| Compound | Space group | Method | Result |
|---|---|---|---|
| SrAg<sub>4</sub>Bi<sub>2</sub> | R-3m | optB86b-vdW | ΔH<sub>f</sub> -0.2 eV/atom |
| ErHg<sub>3</sub> | P6<sub>3</sub>/mmc | r2SCAN meta-GGA | K<sub>0</sub> 73 GPa |
| Bi<sub>2</sub>CuFeO<sub>6</sub> | R3 | r2SCAN+U | atomic volume 12 A^3/atom |
| PtTiO<sub>4</sub> | I4<sub>1</sub>md | r2SCAN+U | shear modulus μ 89 GPa; Young's modulus E 239 GPa |
| NaLiC<sub>12</sub> | P6/mmm | r2SCAN meta-GGA | net spin moment 0.0 μB/atom |
| OF2 | Aea2 | the RPA on the rivals' mixture (on r2SCAN's orbitals) | energy above the mixture of competing phases (RPA) 58 meV/atom |
| Cu<sub>2</sub>Pd<sub>3</sub>O<sub>8</sub> | Pmn2<sub>1</sub> | r2SCAN+U | K<sub>0</sub> 146 GPa |
| K<sub>2</sub>TlAsTe<sub>3</sub> (100) surface | P2<sub>1</sub>3 | r2SCAN+rVV10 | specific surface energy 0.3 J/m^2 |